Computed values

crystal & case & method & remark & initial-state Zn 1s core-level shift (CLS) from the mean Zn binding energy in the defect-free film [eV] & initial-state zinc 1s core-electron binding energy minus that of the same atom without the defect [eV] \\
\hline
amorphous InGaZnO$_4$ quenched at 3 K/ps & Zn atom (bonded to 4 O; 3.00 Å from the defect) at an O vacancy holding one H (charge -1; as H on metal; the missing O was bonded to 2 Ga and 1 Zn; nearest metals Ga at 1.6 Å, Zn at 1.7 Å, Ga at 2.1 Å, Ga at 3.1 Å and Zn at 3.5 Å) & DFT (r2SCAN) & not checked against measurements; a learned potential made the glass; it may ionize in a larger cell; metals trap two of the electrons, and in HSE06 such forms are almost never as stable as charge +1; without the cell's charged background, about 0.2 eV higher per unit of positive charge; with the core hole its sign may differ & -0.21 & -0.05 \\